Within HSE06 hybrid DFT, yttrium at the zirconium position in m-ZrO2 (charge +1, spin 1, about C1 symmetry, nucleus: Zr with 7 O at 2.09 to 2.17 Å, 2.17 Å from the atom with the most spin) (remark: a lower, rearranged state exists; the isotropic part is numerically unsure by about 3 MHz; the isotropic part lacks core polarization) is found to have a ⁹¹Zr Fermi contact term A_iso of 12.9 MHz.